r²SCAN run on MoP in P-6m2, free-standing 0.65 nm thick (11-20) film, 4 atomic layers, with 5.6 H atoms/nm² adsorbed in an ordered layer on the top face (remark: magnetic here, unlike the bulk, perhaps spuriously) finished: height of H above the film's highest atom = 0.72 Å, shortest distance from adsorbed H to Mo = 1.96 Å
r²SCAN run on cubic molybdenum in Im3̄m, No. 229, freestanding (111) thin film (t = 1.18 nm), 13 atomic layers, with 5.8 H atoms/nm² adsorbed in an ordered layer on the top face finished: height of H above the film's highest atom = 0.96 Å, shortest distance from adsorbed H to Mo = 1.88 Å